DFT (r2SCAN) gives LaFe9Al4 in I4/mcm an occupation n_5d per La atom of 2.4, a lanthanum 5d band centre (filled states only, Fermi level at zero) of -2.24 eV, an occupation n_4f per La atom of 0.2, a lanthanum 4f band centre (filled states only, Fermi level at zero) of -1.54 eV, an occupation n_3d per Fe atom of 6.8 and an iron 3d band centre (filled states only, Fermi level at zero) of -2.54 eV.
r²SCAN+rVV10 predicts that C16H18N4O2 in P-1 has an occupation n_2p per C atom of 2.8, a band center ε_2p − E_VBM of occupied C states of -4.69 eV, an occupation n_1s per H atom of 0.7, a band center ε_1s − E_VBM of occupied H states of -5.33 eV, an occupation n_2p per O atom of 4.7 and a band center ε_2p − E_VBM of occupied O states of -2.39 eV.
DFT (r2SCAN) gives tetragonal Ca2AuSn in No. 123 an occupation n_5d per Au atom of 9.9, a gold 5d band centre (filled states only, Fermi level at zero) of -4.22 eV, an occupation n_5s per Sn atom of 1.7, a tin 5s band centre (filled states only, Fermi level at zero) of -7.13 eV, an occupation n_5p per Sn atom of 3.9 and a tin 5p band centre (filled states only, Fermi level at zero) of -1.72 eV.
r²SCAN+rVV10 gives orthorhombic potassium trichlorocuprate(I) (K2CuCl3) in No. 62 an occupation n_3p per K atom of 6.0, a band center ε_3p − E_VBM of occupied K states of -13.48 eV, an occupation n_3d per Cu atom of 9.9, a band center ε_3d − E_VBM of occupied Cu states of -0.59 eV, an occupation n_3p per Cl atom of 5.7 and a band center ε_3p − E_VBM of occupied Cl states of -3.70 eV.
r²SCAN+rVV10 gives trigonal sulfur (S) in No. 154 an occupation n_3p per S atom of 4.1 and a band center ε_3p − E_VBM of occupied S states of -3.47 eV.
DFT (r2SCAN) predicts that orthorhombic Fe2PdO in No. 46 has an occupation n_3d per Fe atom of 6.4, an iron 3d band centre (filled states only, Fermi level at zero) of -3.36 eV, an occupation n_4d per Pd atom of 9.4, a palladium 4d band centre (filled states only, Fermi level at zero) of -2.89 eV, an occupation n_2p per O atom of 5.1 and an oxygen 2p band centre (filled states only, Fermi level at zero) of -5.69 eV.
DFT (r2SCAN) gives tetragonal Sr2PdCu4Si3 in No. 115 an occupation n_4d per Pd atom of 9.5, a palladium 4d band centre (filled states only, Fermi level at zero) of -2.90 eV, an occupation n_3d per Cu atom of 9.7, a copper 3d band centre (filled states only, Fermi level at zero) of -3.30 eV, an occupation n_3p per Si atom of 3.5 and a silicon 3p band centre (filled states only, Fermi level at zero) of -2.73 eV.
DFT (r2SCAN) predicts that orthorhombic TaNb2Au in No. 65 has an occupation n_5d per Ta atom of 3.9, a tantalum 5d band centre (filled states only, Fermi level at zero) of -1.77 eV, an occupation n_4d per Nb atom of 4.3, a niobium 4d band centre (filled states only, Fermi level at zero) of -1.85 eV, an occupation n_5d per Au atom of 9.6 and a gold 5d band centre (filled states only, Fermi level at zero) of -5.16 eV.